First-principles data

Ti6BN3 [P21/m] / r²SCAN / formation enthalpy: -1.36 eV per atom
yttrium cobalt tungsten oxide YCoW2O8 [P2] / r2SCAN+U / crystal density: 7.48 g cm⁻³
calcium aluminum phosphide CaAl2P2 [P63/mmc] / r²SCAN / formation energy relative to the convex hull: 25 meV per atom / energy of cohesion: 4.10 eV per atom / crystal density: 2.43 g cm⁻³
bismuth scandium telluride BiSc5Te4 [Immm] / r2SCAN+rVV10 / mean imaginary part of the interband dielectric function from 800 to 2500 nm: 5.6
Li3Zn(CO3)(PO4) [P21] / r²SCAN / formation energy relative to the convex hull: 38 meV per atom / energy of cohesion: 5.01 eV per atom / crystal density: 3.02 g cm⁻³
TiF4 [C2/c] / r2SCAN+rVV10 / hydrostatic pressure coefficient of the energy gap: -46.0 meV/GPa / calculated derivative of the band gap with respect to ln V: 0.85 eV / calculated change in the smallest direct energy gap per unit volumetric strain: 0.73 eV / bulk modulus (K): 18.6 GPa
ReB2-type WB2 [P63/mmc] / r²SCAN / Vzz(W): -25.1 ×10²¹ V/m² / W quadrupolar asymmetry parameter ηQ: 0.00 / Vzz(B): -0.52 ×10²¹ V/m² / B quadrupolar asymmetry parameter ηQ: 0.00 / absolute value of eQV_zz/h at the boron nucleus: 0.515 MHz / highest B NQR frequency: 0.258 MHz
Al2GeS4 [C2/m] / r2SCAN + SOC / valence-band spin splitting: 0.00 meV / linear-in-k valence-band spin-splitting parameter: 0.00 eV Å / spin splitting ΔCB: 0.00 meV / spin-splitting parameter α of the conduction band: 0.00 eV Å